* Cu4Hg2SiGeS8 in Pm: vdW-DF3-opt2 (remark: doubtful: the gap is so narrow that the bands may be inverted) hole mass (harmonic mean over directions) 0.227 m_e